(101)-oriented α-cristobalite SiO2 with a single-silanol surface concentration of 4.9 × 10¹⁴ cm⁻², I atom (bonded to Al; accepting an H bond from O; one of 3 alike) of intact adsorbed AlI3, areal coverage of 0.61 per square nanometer by r²SCAN ΔSCF on r²SCAN+rVV10 geometries (remark: not checked against measurements) -> core-level I 3d5/2 binding-energy shift (relative to I bonded to Al in gaseous AlI3) -0.91 eV, initial-state part of the I 3d5/2 shift (relative to I bonded to Al in gaseous AlI3) -0.35 eV, final-state (screening) part of the I 3d5/2 shift (relative to I bonded to Al in gaseous AlI3) -0.56 eV
amorphous HfO2 bearing 6.7 OH groups per square nanometer, I atom (bonded to Si; accepting an H bond from O; one of 3 alike) of intact adsorbed SiI4, areal coverage of 0.84 per square nanometer by PBEsol ΔSCF on r²SCAN+rVV10 geometries (remark: not checked against measurements; one small patch, and a learned potential made the glass; at best metastable, as a reacted form is lower) -> core-level I 3d5/2 binding-energy shift (relative to I bonded to Si in gaseous SiI4) -3.18 eV